[r²SCAN+rVV10] α-quartz SiO2(10-10) with 7.6 vicinal silanols per nm², band of the antisymmetric Si-C stretch of CH3 bonded to Si (mixed with the rock of CH3 bonded to Si; one mode per cell) at the reacting site after the step O-H* + SiMe3(NMe2) → O-SiMe3* + HNMe2, 1.3 nm² cell (remark: such values missed their lab check in r2SCAN+rVV10; the product may have lower forms; less sure, as it couples to atoms that were held): wave number (harmonic) = 694 cm^-1, harmonic wavenumber after deuteration (H → D) = 556 cm^-1